AlInGa₂Sb₄ (space group Pc, No. 7) (2/2 superlattice) was studied in GGA-PBEsol, where its mean distance from In to its 4 nearest neighbours equals 2.795 Å and its mean distance from Al to its 4 nearest neighbours equals 2.651 Å.